Simulation summary

Formula  Symmetry  System  Method  Remark  Result
PdZrSc2  P4/mmm  ε_biax = -0.5% in the (001) plane  GGA-PBEsol  doubtful: the average over energy may be far from the value at the Fermi level itself, and can even change the other way  density of electronic states g(E) within roughly 0.2 eV on either side of the Fermi level 1.115 states/eV per atom
Al2GaSb3  P3m1  -  HSE06 hybrid DFT  -  computed Eg (direct) 1.320 eV
In3GaPAs3  P3m1  +1.5% biaxial strain in the (0001) plane  MACE-MPA-0+D3(BJ) (machine-learned potential)  -  mean atomic volume 27 A^3/atom
Rh3CaGe2  P6/mmm  ε = -3% along [0001], all other strain components zero  HISS  -  computed E_gap 0.0 eV
Pd8Ge  I4/mmm  -  optB88-vdW  -  formation energy per atom -0.1 eV per atom
Al3CuRh4  Pmmm  at 1.5 GPa  GGA-PBEsol  -  density of electronic states g(E) within roughly 0.2 eV on either side of the Fermi level 0.420 states/eV per atom
W3Ta5  Im-3m  -  HSE06 hybrid DFT  -  formation energy per atom 0.0 eV per atom
Ta4Au3Co  P-3m1  -  r2SCAN meta-GGA  -  calculated density 15.04 g/cc; mean nearest-neighbour distance 2.609 Å; cell length a 3.837 Å; c-axis lattice parameter 11.90 Å; mean radius of the first coordination shell around the tantalum site 2.751 Å
Ga2Y6CN  P4/mmm  -  GGA-PBEsol  -  formation energy per atom -0.8 eV per atom
Ga6Cs  Pm-3m  -  LAK  doubtful: it includes the strain energy of another functional's geometry  formation energy per atom -0.1 eV per atom
PdTbC2  Amm2  -  MS-B86bl  -  net magnetization 1.5 μ_B/atom
MoCdF6  R-3  -  r2SCAN+rVV10  -  mean atomic volume 14 A^3/atom
CuSrGe  P6_3/mmc  -  HSEsol  -  density of electronic states g(E) within roughly 0.2 eV on either side of the Fermi level 0.474 states/eV per atom; G_VRH 13.56 GPa; modulus of elasticity (Hill average) 37.77 GPa; second-order elastic constant C11 88.45 GPa; second-order elastic constant C12 84.32 GPa; second-order elastic constant C13 24.77 GPa
NbTe3  Cmcm  -  vdW-DF-cx  -  density of electronic states g(E) within roughly 0.2 eV on either side of the Fermi level 0.443 states/eV per atom
Ag6CaGe2  P4/mmm  -  rev-vdW-DF2  -  density of electronic states g(E) within roughly 0.2 eV on either side of the Fermi level 0.291 states/eV per atom
Cd2OSe  P4/nmm  -  HSE06 hybrid DFT  -  mean atomic volume 19 A^3/atom
Ag7Co  Fm-3m  in the CoPd7 lattice  HSE12  -  net magnetization 0.3 μ_B/atom
ZrSr2O2S2  I4/mmm  -  DFT-LDA  -  hole effective mass (harmonic mean over directions) 0.467 m0; G_VRH 59.34 GPa; modulus of elasticity (Hill average) 148.2 GPa; second-order elastic constant C11 239.7 GPa; second-order elastic constant C12 82.24 GPa
Au5Co4  I4/mmm  FM  DFT-LDA  -  net magnetization 0.8 μ_B/atom
Li4CuBr5  R3m  +2% uniaxial strain along [11-20]  GGA-PBEsol  -  mean atomic volume 24 A^3/atom
PtRh2Mg6  P-3m1  ε_biax = -1% in the (0001) plane  WC+SOC  -  density of electronic states g(E) within roughly 0.2 eV on either side of the Fermi level 0.290 states/eV per atom
Ga2Co5Mn  I4/mmm  -  GGA-PBEsol  -  cell length a 4.001 Å; c-axis lattice parameter 11.21 Å; calculated density 9.051 g/cc; mean nearest-neighbour distance 2.430 Å
Te2SbAsCl2  Cm  -  rVV10  -  mean atomic volume 30 A^3/atom
Co3Cu3Sn2  Pmmm  +2% uniaxial strain along [010]  TM  -  density of electronic states g(E) within roughly 0.2 eV on either side of the Fermi level 0.750 states/eV per atom; spin polarization near the Fermi level -37.53 %; largest local spin magnetic moment μ_spin 1.398 μB